{"formula": "ZrNb2Fe9", "sg": "R-3m", "xc": "r²SCAN", "quadrupole coupling size (Nb) [MHz]": 15.7, "highest NQR line (Nb) [MHz]": 2.62}